First-principles data

| compound | symmetry | case | method | remark | ionization potential [eV] | experimental value |
|---|---|---|---|---|---|---|
| WZ InP | - | (10-10) face, 10.7 Å thick film | LDA | - | 5.28 | InP (F-43m): ionisation energy 5.85 eV |
| In3PAs2 | P3m1, trigonal | (11-20) face, 8.5 Å thick film | PBEsol | - | 5.02 | - |
| ScBi2SbTe6 | - | gallium atom occupying a bismuth lattice site (site 2 of 2) in a sheet, 1-in-4 replacement | WC | doubtful | 5.08 | - |
| hexagonal La2O2S | - | (11-20) face, 8.0 Å thick film | PBEsol | - | 4.23 | - |
| Lu2Se3 | Immm, orthorhombic | (010) face, 11.0 Å thick film | r2SCAN | - | 5.84 | - |
| Ge6Si | C2/m, monoclinic | (100) face, hydrogen-terminated film, 16.3 Å thick | r²SCAN+rVV10 | - | 4.59 | - |
| ordered Sb2Se0.5Te2.5 | Cm, monoclinic | free-standing 2D crystal, 2-layer-thick film | RPBE+D3(BJ) | doubtful | 4.84 | - |
| w-BN | P63mc, hexagonal | (11-20) face, 11.5 Å thick film | HSE06@PBE | - | 7.58 | - |